DFT results

- the reaction Ru(dmbd)(CO)* → Ru(dmbd)* + CO* on Ru(0001), dmbd: 2,3-dimethylbutadiene: r²SCAN+rVV10//rev-vdW-DF2 (remark: the same calculation in rev-vdW-DF2 missed its lab check) barrier height from the adsorbed reactant to the transition state 0.36 eV